formula & symmetry & system & theory & remark & result & experiment \\
\hline
Pt3Cd2Cu intermetallic & P-3m1, No. 164 & - & DFT-r2SCAN & doubtful: two programs disagree under PBEsol & c 13.31 Å & - \\
CaGa4 intermetallic & I4/mmm, No. 139 & - & DFT-r2SCAN & doubtful: two programs disagree under PBEsol & c 10.63 Å & a = 4.365, c = 10.65 Å (BaAl4 type) \\
V3Al intermetallic & P4/mmm, No. 123 & -1.6% biaxial strain in the (100) plane & DFT-r2SCAN & - & c 5.755 Å; volumetric mass density 5.524 g cm⁻³; average nearest-neighbor distance ⟨d_NN⟩ 2.569 Å; minimum first-shell distance around Al 2.674 Å; longest Al–X distance (X = first-shell neighbor) 3.113 Å; strain perpendicular to the (100) plane 1.492 % & - \\
Cd2SnSiP4 & I-4, No. 82 & +2.4% biaxial strain in the (110) plane & DFT-r2SCAN & - & c 11.32 Å; volumetric mass density 4.274 g cm⁻³; average nearest-neighbor distance ⟨d_NN⟩ 2.387 Å; minimum first-shell distance around Sn 2.536 Å; longest Sn–X distance (X = first-shell neighbor) 2.557 Å; strain perpendicular to the (110) plane -1.588 % & - \\
Ge2As2Te5 & P-3m1, No. 164 & -1.6% biaxial strain in the (10-10) plane & r2SCAN+rVV10 & - & c 16.59 Å; volumetric mass density 6.422 g cm⁻³; average nearest-neighbor distance ⟨d_NN⟩ 2.868 Å; minimum first-shell distance around Ge 2.907 Å; longest Ge–X distance (X = first-shell neighbor) 2.949 Å; strain perpendicular to the (10-10) plane 0.905 % & unstrained Ge2As2Te5 (trigonal, P-3m1): a = 4.084, c = 17.01 Å, density 6.3 g/cm³ (X-ray density) \\
Hf4Ta4Se3S & I4mm, No. 107 & - & r2SCAN+D3(BJ) & doubtful: two programs disagree under rVV10 & c 19.18 Å & - \\
BaFeTeO6 & P312 & - & DFT-r2SCAN & - & c 5.780 Å; volumetric mass density 5.175 g cm⁻³ & - \\
Pb3HfTi2O9 & P4mm & - & DFT-HSE06 & doubtful: two programs disagree under PBEsol & c 13.35 Å & - \\
rubidium sodium mercury fluoride RbNaHgF6 & P312, No. 149 & - & DFT-r2SCAN & doubtful: two programs disagree under PBEsol & c 5.912 Å & - \\
tungsten gallium carbide W2GaC & P6_3/mmc, No. 194 & at 6 GPa & DFT-r2SCAN & doubtful & c 13.08 Å & - \\
anatase TiO2 & - & +1% biaxial strain in the (100) plane & DFT-r2SCAN & - & c 9.686 Å; volumetric mass density 3.813 g cm⁻³; average nearest-neighbor distance ⟨d_NN⟩ 1.938 Å; minimum first-shell distance around Ti 1.929 Å; longest Ti–X distance (X = first-shell neighbor) 2.016 Å; strain perpendicular to the (100) plane -0.804 % & unstrained TiO2 (anatase, I41/amd): c = 9.51 Å (bulk), density 3.9 g/cm³ (specific gravity) \\
1T-PtTe2 & - & -2.4% biaxial strain in the (0001) plane & DFT-r2SCAN & doubtful & c 5.982 Å; volumetric mass density 9.255 g cm⁻³; strain perpendicular to the (0001) plane 8.427 % & unstrained PtTe2 (CdI2 type, P-3m1): a = 4.018, c = 5.212 Å; unstrained PtTe2 (moncheite, P-3m1): density 10.16 g/cm³ \\
FeF4 & Cmmm & +1.5% uniaxial strain along [100] & r2SCAN+rVV10 & not the ground state & c 3.002 Å; volumetric mass density 3.634 g cm⁻³; average nearest-neighbor distance ⟨d_NN⟩ 1.795 Å; minimum first-shell distance around F 1.703 Å; longest F–X distance (X = first-shell neighbor) 1.934 Å & - \\
Ba2VO4 & I4/mmm & +3% biaxial strain in the (100) plane & DFT-r2SCAN & - & c 13.44 Å; volumetric mass density 5.840 g cm⁻³; average nearest-neighbor distance ⟨d_NN⟩ 2.163 Å; minimum first-shell distance around V 1.886 Å; longest V–X distance (X = first-shell neighbor) 2.077 Å; strain perpendicular to the (100) plane -1.634 % & - \\
Al5N2As3 & R3m, No. 160 & at 3 GPa & DFT-r2SCAN & doubtful: two programs disagree under PBEsol & c 45.02 Å & - \\
Cd4S3Se & I4/mmm & +2% uniaxial strain along [100] & DFT-r2SCAN & - & c 10.96 Å; volumetric mass density 6.132 g cm⁻³; average nearest-neighbor distance ⟨d_NN⟩ 2.713 Å; minimum first-shell distance around Cd 2.668 Å; longest Cd–X distance (X = first-shell neighbor) 2.815 Å; average Poisson strain -0.529 % & - \\